PBEsol ΔSCF on r2SCAN+rVV10 geometries predicts that a C atom (in a molecule with no bond to the surface; bonded to 3 H and N; one of 8 alike) of intact adsorbed Zr(NMe2)4 on β-Si3N4(0001) (6.0 NH2/nm², 6.0 NH/nm²) (coverage 0.67 × 10¹⁴ cm⁻²) (remark: not checked against measurements) has a C 1s CLS relative to gas-phase Zr(NMe2)4 reference (C bonded to 3 H and N, mean over 8 atoms) of -1.04 eV.
r2SCAN ΔSCF on r2SCAN+rVV10 geometries predicts that a surface Ge atom (bonded to 3 Ge, and to Hf of the adsorbate; 0.4 Å below the adsorbate-free surface's top heavy atom) beside intact adsorbed HfCp(NMe2)3 on bare Ge(100), with buckled dimers (p(2×2)) (coverage 0.78 per nm²) (remark: its lab check passed, but had no case like this; partly dissociated, with a bond stretched by over 18%; a 3p hole stands in for the 3d one) has an EB(Ge 3d5/2) (adsorbate-free surface E_vac = 0, calibrated to one experimental line) of 33.18 eV, a Ge 3d5/2 binding energy shift relative to the substrate peak of -0.62 eV, an initial-state Ge 3d5/2 chemical shift referenced to the substrate signal of -0.60 eV and a final-state contribution to the Ge 3d5/2 core-level shift relative to the substrate peak of -0.02 eV.
r²SCAN predicts that tantalum-vacancy-assisted migration of tantalum-site molybdenum in theta-tantalum mononitride (path: the lowest for long-range travel within one plane) (remark: a rival form or path lies close; not checked against measurements) has a migration volume (positive if pressure raises the barrier) of 5.0 Å3, a strain derivative of the migration barrier for biaxial strain in the (001) plane (tensile positive) of -184 meV/%, a minimum strain derivative of the migration barrier over orientations, uniaxial stress along [100] (tensile strain positive) of -108 meV/% and a highest change in migration barrier per unit tensile strain over all orientations, uniaxial stress along [100] of 20 meV/%.
PBEsol on r2SCAN geometries gives the recoil ejection of Si from the surface of α-cristobalite SiO2(101) with 4.9 Cl per nm² (kick along the outward normal to the Si atom, which has 4 Si-O bonds to the surface and lies 3.37 Å below the highest atom, 1.63 nm² cell at 0 K) (remark: not checked against measurements) an energy cost of removing a neutral silicon atom with all atomic positions fixed of 21.70 eV.
r2SCAN+rVV10 predicts that a single V adatom on Pt(100) (remark: functionals disagree on its spin) has an exchange-reaction energy with a surface atom of 0.060 eV.
ωB97M-V/SMD//B3LYP-D4 predicts that the Si–Si bond-breaking reaction of NH4⁺/F⁻ with SiH(OH)2-SiH3, a cluster model for silicon, in water (3 extra explicit H2O, [preassociated etchant] = 1 M, associative mechanism) (remark: this method missed its lab check) has a relative electronic energy of the product complex (separated reactants set to zero) of -147.5 kJ mol⁻¹.
HSE gives a defect pair of zirconium replacing aluminum and the nitrogen self-interstitial (Zr_Al–N_i) in aluminum nitride (AlN) (charge -1, spin 1/2, about C1 symmetry, nucleus: Al with 4 N at 1.78 to 1.92 Å, 1.78 Å from the atom with the most spin) (remark: this charge is never the stable one) an e²qQ/h of ²⁷Al of 9.78 MHz, a η_EFG of 0.88, a site spin magnetisation (Voronoi-cell integration) of 0.010 electrons, a s-projected spin magnetization within the atom's PAW sphere of -0.001 electrons and a d-orbital spin population in the atom's PAW sphere of 0.005 electrons.
PBE0-D3(BJ)//ωB97X-D3(BJ) gives the gas-phase protolysis InCl3 + (CH3)3CNH2 → In((CH3)3CNH)Cl2 + HCl a reaction enthalpy ΔHr (298 K) of 83.1 kJ mol⁻¹.
HSE06 on r2SCAN geometries gives interstitial N at the threading edge (a-type) dislocation in GaN (P63mc) (Burgers vector 1/3⟨11-20⟩, line along [0001], glide plane (1-100), core structure: 8 ring, one defect per 10.4 Å of line) (remark: not checked against measurements) a (-2/-3) transition level above the bulk valence band maximum for the defect at the dislocation core of 2.75 eV.
HSE06 on r2SCAN+rVV10 geometries gives Hf0.5Zr0.5O2:Sn (6.25 cat%) in the monoclinic P21/c phase (in-plane lattice fixed to the polar phase's (111) plane at +2% biaxial strain, most stable orientation of this phase, one Hf15Zr15Sn2O64 special quasirandom structure) (remark: not checked against measurements) a relative energy (polar Pca2_1 film = 0) of -0.9 meV per formula unit.
optB88-vdW//rev-vdW-DF2 predicts that the reaction Al(N(CH3)2)3* → Al(N(CH3)2)2* + N(CH3)2* on Al-terminated RuAl(100) precovered with 1.9 (EtCp) per nm² (1.61 nm² cell) (remark: the same calculation in rev-vdW-DF2 missed its lab check on clean surfaces' barriers; the layer rearranges into a higher form than its reference, and a lower one may exist; the layer has a lower arrangement that the search missed; the search may have missed a lower arrangement of the layer) has an ETS − EIS, with the adsorbed reactant as initial state of 0.82 eV.
LAK on r2SCAN geometries gives an O atom (bonded to 1 In and 3 Zn at 2.00 to 2.06 Å) in amorphous In-Zn oxide (In:Zn = 1:3) (defect-free, quenched sample 7) (remark: such values missed their lab check; a learned potential made the glass) a ¹⁷O quadrupolar coupling constant C_Q of 2.42 MHz.
optB88-vdW//rev-vdW-DF2 predicts that Rh(CH2CHCH2)(CO)2 on O/Rh(211) at an O precoverage of 7.5 atoms/nm² (simulation cell of 1.07 nm² in the surface plane) (remark: the same calculation in rev-vdW-DF2 missed its lab check on clean surfaces; the layer rearranges into a higher form than its reference, and a lower one may exist) has a chemisorption or physisorption energy (negative if bound) of -2.30 eV.
PBEsol on rescaled r2SCAN geometries gives brittle cleavage parallel to the (100) crystallographic plane of tetragonal ruthenium(IV) oxide (RuO2) (P42/mnm, #136) (rutile form, two oxygen-terminated surfaces, layer spacing at the cut 0.50 Å before cleavage) (remark: not checked against measurements; alternating moments, which are left out, would lower it) a rigid decohesion energy (sum over both surfaces, no relaxation) of 4.14 J/m2 and a maximum traction under rigid separation (estimated at the r2SCAN peak-traction opening) of 36.8 GPa.
HSE06 on r2SCAN geometries gives a Zn atom (bonded to 4 O; 2.27 Å from the defect) at interstitial H (charge +1; as a hydroxyl; nearest metals Zn at 2.3 Å, Zn at 2.4 Å, Zn at 2.5 Å, Zn at 2.5 Å and Zn at 2.8 Å) in amorphous In-Zn-O with In:Zn = 1:5 (remark: such values missed their lab check; a learned potential made the glass; the sign means little, as η is near 1) a ⁶⁷Zn quadrupole coupling C_Q (eQV_zz/h) of 16.6 MHz.
optB88-vdW//rev-vdW-DF2 gives the reaction 11/3 AlH3(N(CH3)3)(g) + 1/2 [NiCl2]2(g) → NiAl3(s) + 2/3 AlCl3(g) + 11/3 N(CH3)3(g) + 11/2 H2(g) (remark: this method missed its lab check, putting depositions too far uphill) an electronic energy of reaction of -3.83 eV, a ΔrG at 200 °C, pi = 1 bar for every gas of -7.06 eV, a ΔrG at 300 °C, pi = 1 bar for every gas of -7.69 eV and a ΔrG at 400 °C, pi = 1 bar for every gas of -8.32 eV.